When ordered Sc₀.₃₇₅Ga₀.₆₂₅N [No. 119] is calculated with GGA-PBEsol, the low-frequency dielectric constant is 11.9.

When the (100) surface of CaRuCoAs2 [I-4m2] (5.9 Å film) is calculated with HSE12s (remark: doubtful: the cell's symmetry or starting geometry may have kept it from a lower structure), the WF is 4.05 eV.

We ran HSE06 on Ag substituting for Ir in Ti3Ir2Si3 [Cmcm] (1 in 12) and found that its DOS within ~0.4 eV of E_F is 0.445 states/eV per atom.

We ran GGA-PBEsol on Cs₂Li₂SiO₄ [No. 2] and found that its effective mass of electrons is 0.46 m_0.